amorphous Ga-Zn mixed oxide with a molar Ga-to-Zn ratio of 1:1, Ga atom (with a share of the trapped electrons; neighbours O at 1.85, 1.88 and 2.09 Å; nearest metal Ga at 2.52 Å; 1.67 Å from the defect) at an O vacancy holding one H (charge -1; as H on metal; the missing O was bonded to 2 Ga and 1 Zn; nearest metals Ga at 1.2 Å, Ga at 1.7 Å, Zn at 2.7 Å, Ga at 3.5 Å and Zn at 3.6 Å)
functional: HSE06 on r²SCAN geometries
remark: such values missed their lab check; a learned potential made the glass; metals trap two of the electrons
quadrupole coupling C_Q of ⁷¹Ga: 29.2 MHz
field-gradient asymmetry η: 0.60

amorphous In-Ga mixed oxide with a molar In-to-Ga ratio of 1:5, Ga atom (bonded to 4 O at 1.84 to 1.90 Å) (the higher in coupling of 2 such), pristine, quenched model 5
functional: r²SCAN with semicore states
remark: such values missed their lab check; a learned potential made the glass
quadrupole coupling C_Q of ⁷¹Ga: -11.3 MHz

amorphous Ga-Zn mixed oxide with a molar Ga-to-Zn ratio of 5:1, Ga atom (bonded to 4 O at 1.83 to 1.87 Å) (the lower in coupling of 2 such), pristine, quenched model 8
functional: r²SCAN with semicore states
remark: such values missed their lab check; a learned potential made the glass
quadrupole coupling C_Q of ⁷¹Ga: -9.6 MHz